formula & symmetry & system & theory & remark & result \\
\hline
Mo native oxide, modeled as a-MoO$_3$ with 4.1 OH/nm² & - & H2 adsorbed, surface cell area 1.46 nm², p = 10 Pa & transition-state theory on optB88-vdW//r²SCAN+rVV10 & not checked against measurements; one patch of a glass that a learned potential made & log10 of the equilibrium site occupancy (fraction of sites) by the intact molecule at 250 °C, neglecting reactions -7.7 \\
isolated Cu adatom on W(110) whose top layer contains Ti at a fraction of 1/4 & - & - & r²SCAN+rVV10 & not checked against measurements; the added element's arrangement is assumed & E$_d$ (hopping, easiest direction) 0.540 eV \\
amorphous In-Ga oxide (In:Ga = 2:1) & - & O atom (bonded to 2 In and 1 Ga; 2.53 Å from the defect) at an O vacancy holding one H (charge -1; as H on metal; the missing O was bonded to 3 In and 1 Ga; nearest metals In at 1.7 Å, Ga at 2.2 Å, In at 2.2 Å, Ga at 2.5 Å and Ga at 3.5 Å) & HSE06 on r²SCAN geometries & such values missed their lab check; a learned potential made the glass; metals trap two of the electrons, and in HSE06 such forms are almost never as stable as charge +1 & C_Q(¹⁷O) 5.91 MHz \\
amorphous Zr$_2$Al$_2$O$_7$ (a-Zr$_2$Al$_2$O$_7$) & - & - & DD-PBE0 on r²SCAN+rVV10 cells & a learned potential made the glass & calculated E$_{gap}$ with localized tail states counted 6.26 eV \\
gaseous GeFI3⁻ & - & doublet, anion of: fluorotriiodogermane & ωB97X-D3(BJ) & - & Hirshfeld partial charge on germanium 0.19 e; Hirshfeld partial charge on fluorine -0.28 e; Hirshfeld partial charge on each iodine atom -0.30 e; Ge Hirshfeld spin population 0.24; F Hirshfeld spin population 0.01; unpaired spin population on each iodine from Hirshfeld analysis 0.25 \\
Mo/o-Hf$_{0.5}$Zr$_{0.5}$O$_2$/Mo stack in short circuit ((001)-oriented Pca2_1 film, (110)-oriented metal) & - & 8 cation planes thick, ordered alloy, bcc Mo strained to fit the film, abrupt single-domain model, polarization counted from cubic fluorite, with Nb in place of all the outermost cations and 1/2 O added for each outermost cation at its top interface, polarized toward the top interface & HSE06 band edges on the r²SCAN+rVV10 line-up & this method missed its lab check & electron barrier height for polarization directed away from the interface 2.10 eV; φ$_{Bn}$ at the interface where P points from the film into the electrode 2.06 eV; p-type SBH (polarization away from the interface) 3.66 eV; hole barrier Φ$_h$ at the interface with positive bound polarization charge 3.70 eV \\
α-Al$_2$O$_3$ & - & O$_{i}$-Ga$_{Al}$ associate, charge state 0, C1 symmetry & PBEsol at r²SCAN's lattice & - & oxygen–oxygen bond distance in the defect centre 1.462 Å \\
Ruddlesden-Popper Sr3Ti2O7 with 1 Pb for Sr in 2 formula units & - & stress-free, space group P1, the ideal Ruddlesden-Popper cell's axes a ≤ b, single domain at 0 K and fixed strain & GGA-PBEsol & the same calculation in r2SCAN+rVV10 missed its lab check; the cell is polar, so this may be a frozen ferroelectric's response & average static permittivity ⟨ε$_s$⟩ 155; static dielectric constant along a 261; static relative permittivity along the b axis 159; static k value in the c direction 45.2 \\
W2 cluster on Mo(110) & - & lowest-lying isomer found, unreacted with the support & r²SCAN+rVV10 & this method missed its lab check & E$_b$/n relative to isolated adatoms (positive = attractive) 0.25 eV; reaction energy for cluster(N) → cluster(N−1) + isolated adatom, all adsorbed 0.50 eV; excess energy per atom relative to the bulk metal 1.61 eV; mean adsorption energy per atom relative to free atoms (positive = exothermic) 6.75 eV \\
InGaZnO$_4$ & P2/m & v$_{O}$-v$_{In}$ associate, Ga and Zn ordered in rows, charge 0, spin 1/2, on the In site with 6 O at a mean 2.19 Å and the O site with 3 In and 1 Zn at a mean 2.12 Å, about Cs symmetry, nucleus: Ga with 5 O at 1.87 to 2.16 Å, 3.71 Å from the atom with the most spin, mean of 2 alike & r²SCAN on HSE06 geometries & the isotropic part lacks core polarization; in a test radical the isotropic part was over 25% off the all-electron value & ⁶⁹Ga isotropic hyperfine coupling -6.74 MHz; Ga-69 dipolar hyperfine constant A$_{dip}$ (A∥ = A$_{iso}$ + 2A_dip) 0.32 MHz \\
one Sr adatom on free-standing monolayer h-BN with a four-atom hole (one N and its three neighbours) whose 6 rim atoms are replaced by O & - & adsorbed state, 68-atom supercell of the sheet & r²SCAN+rVV10 & - & highest occupied eigenvalue aligned to the electrostatic vacuum potential on the atom's side -2.23 eV; lowest unoccupied eigenvalue aligned to the electrostatic vacuum potential on the atom's side -1.67 eV \\
gaseous Mo(PF3)⁻ & - & anion of: (trifluorophosphine)molybdenum & ωB97M-V//ωB97X-D3(BJ) & a ground state's spin is unsure; spin-contaminated & spin multiplicity of the lowest electronic state 4 \\
pristine MgO(100) & - & etch step *OH + *OH → *O + H2O(g) (H2O forming from OH and a neighbouring OH; once the site has reacted with 2 HBr), in-plane cell area of 1.41 nm² & r²SCAN+rVV10 & not checked against measurements & desorption energy of the gas-phase product 1.22 eV \\
conversion of [VOF$_2$(H$_2$O)$_3$] to [VOF$_3$(H$_2$O)]⁻ in water by uptake of one F⁻ ion and loss of 2 H$_2$O & - & - & ωB97M-V/SMD//B3LYP-D4 with 12 explicit outer waters & this method missed its lab check; the method's mean absolute error on like measurements is 1.8 log units & lg K for complex formation at 25 °C 1.1; standard Gibbs energy of reaction (Δ$_r$G°) at 25 °C -6.3 kJ mol⁻¹ \\
bare (0001)-oriented Ru & - & band of the C-H stretch of CH3 bonded to N (the 4th highest in wavenumber of 5 such; 2 modes per cell) at the reacting site after the step Hf(NMe2)4 → Hf(NMe2)3* + NMe2*, simulation cell of 1.0 nm² & rev-vdW-DF2 & not checked against measurements; the product may have lower forms & infrared intensity I$_⊥$ (per cell, field perpendicular to the surface plane) 0.2 km/mol \\
C on O's site in a stack of orthorhombic Hf0.5Zr0.5O2 between TiN(111) electrodes with 5.6 more O per nm² & - & 1.4 Å from the electrode's outer plane at interface 2, at a site bonded to 3 Ti + 1 Zr, 6.3×10¹³ per cm² & HSE06 & one site in one model; run without spin; only its sign was checked against measurements & change in electron barrier height, ΔΦ$_B$,n (positive = higher EWF) 0.13 eV \\
non-crystalline In-Ga oxide of metal composition In:Ga = 3:1 & - & O atom (bonded to 4 In; 3.43 Å from the defect) at an O vacancy (charge +2; the missing O was bonded to 2 In and 1 Ga; nearest metals In at 2.5 Å, In at 2.6 Å, Ga at 2.9 Å, Ga at 3.1 Å and In at 3.5 Å) & r²SCAN & such values missed their lab check; a learned potential made the glass & C_Q(¹⁷O) -3.81 MHz; asymmetry parameter η of the electric field gradient tensor 0.21 \\
ligand substitution reaction [Fe(H$_2$O)$_6$]³⁺ + C$_5$H$_5$N → [Fe(C$_5$H$_5$N)(H$_2$O)$_5$]³⁺ + H$_2$O in water & - & ligand, in any protonation state: pyridine & ωB97M-V/SMD//B3LYP-D4 with no outer waters & this method missed its lab check; the method's mean absolute error on like measurements is 8.1 log units & lg K for complex formation at 25 °C 3.2; standard Gibbs energy of reaction (Δ$_r$G°) at 25 °C -18.3 kJ mol⁻¹ \\
P–S pair (neutral atoms, isolated) & - & head-on approach along the lowest potential curve found, at the stated c.m. energy & scalar-relativistic ωB97M-V & not checked against measurements & closest-approach distance at 1 eV 1.484 Å; closest-approach distance at 3 eV 1.439 Å; closest-approach distance at 10 eV 1.330 Å; closest-approach distance at 30 eV 1.163 Å; closest-approach distance at 100 eV 0.901 Å; closest-approach distance at 300 eV 0.638 Å \\
gas-phase reaction MoMe5 → MoMe4 + Me & - & - & CCSD(T)//PBE0-D3(BJ) & - & ΔH$_{diss}$(298 K) of the bond 139.8 kJ mol⁻¹ \\
bare (001) face of TiSi$_2$ in the C54 structure (Strukturbericht notation) & - & reaction Hf(NEtMe)4 → Hf(NEtMe)3* + NEtMe* (with further changes of bonds; Hf(NEtMe)4 = tetrakis(ethylmethylamido)hafnium), supercell area of 1.57 nm² & rev-vdW-DF2//r²SCAN+rVV10 & not checked against measurements; its electronic state is in doubt; other bonds change too; the slab has a lower form & reaction energy from the separated reactants to the adsorbed products -2.81 eV \\
the gas-phase dissociation HfCl4(AsH3)⁺ → HfCl4⁺ + AsH3 & - & - & ωB97M-V//ωB97X-D3(BJ) & not checked against measurements & dissociation energy at 0 K 2.14 eV \\
thermal ALD of NiAl on Al/Ni-terminated NiAl(110) from Ni(iPr-dad)2, then Al(CH3CH(CH2)CH3)3 & - & doses: 10 Pa for 2 s then 100 Pa for 10 s, with 5 s purges, iPr-dad: 1,4-diisopropyl-1,4-diazabutadiene & a mean-field microkinetic model on optB88-vdW//rev-vdW-DF2 (worse than guessing on published processes) & this model missed its lab check; the model has no sink for the precursor's carbon, so any that stays limits growth; no growth of NiAl, with solid AlN favoured; that may be false, as this functional puts deposition too far uphill; not yet steady & net growth per cycle (GPC) of Al at 200 °C 0.025 atoms/nm²; net growth per cycle (GPC) of Ni at 200 °C 0.00 atoms/nm² \\
two-dimensional MoS$_2$ monolayer & - & one impact of a neutral 25 eV He atom, incident along the normal, aimed at a point 0.1 Å from the highest Mo atom, on a line that passes 1.77 Å from S at the top and 1.80 Å from S at the top, slab at 0 K & r²SCAN molecular dynamics & one trajectory, not a mean & d$_{max}$(He) below the top atom of the target (negative above it) 0.58 Å; minimum projectile–Mo distance along the trajectory 0.99 Å; minimum projectile–S distance along the trajectory 1.78 Å; maximum S recoil energy in the slab 0.49 eV; maximum Mo recoil energy in the slab 2.91 eV \\